Simulation summary

We ran ωB97X-D3(BJ) on the reactant complex of the gas-phase ligand exchange NiCl2 + Si(CH3)3(N(CH3)2) → Ni(N(CH3)2)Cl + SiCl(CH3)3 (triplet) and found that its entropy at 298 K and 1 bar relative to the separated reactants is -173.2 J/(mol K), its total Hirshfeld charge on the first reactant's atoms is -0.26 e and its net spin population on the first reactant's atoms is 1.91.